Computed values

Q: What does r2SCAN+U give for Fe7O11 (C2/c)?
A: The bulk modulus is 200 GPa.

Task: estimate the r2SCAN result for MgZn3Se4 (P-43m).
Answer: bulk modulus 61 GPa

Q: What does r2SCAN give for monoclinic Nb6C5 (no spin)?
A: The bulk modulus is 248 GPa.

Q: What does r2SCAN give for Fe6GaGe (P4/mmm)?
A: The bulk modulus is 162 GPa.